{"formula": "MnPd₂Pb", "sg": "Fm-3m", "xc": "DFT (r2SCAN)", "unit-cell parameter a [Å]": 6.513, "crystal density [g cm⁻³]": 11.42, "avg. NN distance r_NN [Å]": 2.820, "shortest Pd nearest-neighbour distance [Å]": 2.820, "d_max from Pd to its first coordination shell [Å]": 2.820}
{"formula": "rutile VO₂", "case": "pressure: 5 GPa", "xc": "HSE12s", "remark": "doubtful", "calculated band gap [eV]": 1.0, "measured": "VO2 (monoclinic) at ambient pressure: band gap = 0.7 eV (semiconducting phase below 68 C)"}
{"formula": "Ti2Rh6B", "sg": "Fm-3m", "xc": "r2SCAN+D3(BJ)", "cell volume per atom [Å3/atom]": 13}
{"formula": "Cu₂CdTiS₂Te₂", "sg": "Fmm2", "case": "pressure: 2 GPa", "xc": "HSE12s", "calculated minimum direct band gap [eV]": 1.198}
{"formula": "Ba₂ZnCd₃Ge₄", "sg": "C222", "xc": "DFT (PBEsol)", "bulk modulus B [GPa]": 55}
{"formula": "Y₂SH₄", "sg": "R-3m", "xc": "DFT (r2SCAN)", "softest optical mode frequency at q = 0 (negative if unstable) [cm^-1]": 113.5, "mean high-frequency relative permittivity": 6.986, "long-wavelength index of refraction (isotropic average)": 2.643}
{"formula": "CaAlAg₄", "sg": "F-43m", "xc": "MACE-MPA-0 (machine-learned potential)", "formation energy from the elements [eV per atom]": -0.1}
{"formula": "Cs₂Rb₂AuIBr₂", "sg": "Cmmm", "xc": "DFT (PBEsol)", "G_H [GPa]": 5.44, "isotropic Young's modulus in the Voigt–Reuss–Hill (VRH) scheme [GPa]": 14.08, "maximum zone-centre vibrational frequency of the computational cell [cm^-1]": 80.84, "mixing energy relative to Cs₂Rb₂AuBr₃ and Cs₂Rb₂AuI₃ in the Cmmm structure [meV/atom]": 8.246, "Poisson's ratio from the Hill-averaged bulk and shear moduli": 0.295, "polycrystalline longitudinal sound velocity [km s⁻¹]": 2.112}